Calculated properties

formula, symmetry, method, result
Ba6Fe8S15, No. 87, r2SCAN, average Bader volume of Ba 26.4 Å^3; average Bader volume of Fe 12.2 Å^3; average Bader volume of S 28.1 Å^3
C12H12CoO6, No. 14, r²SCAN+rVV10, average Bader volume of Co 9.1 Å^3; average Bader volume of H 5.1 Å^3; average Bader volume of C 10.2 Å^3; average Bader volume of O 15.0 Å^3